Simulation summary

Compound & Space group & Case & Method & Remark & ⁶¹Ni anisotropic hyperfine interaction constant b (A∥ = a + 2b) [MHz] \\
\hline
carbon & Fd-3m, #227 & Ni on a lattice site (NiC), charge +1, spin 1/2, about C2v symmetry, nucleus: Ni with 4 C at 1.75 to 1.78 Å, part of the defect and with the most spin & r2SCAN on HSE06 geometries & transition-metal guests' couplings missed their lab check; the orbital term is left out, and may be large & -45.2 \\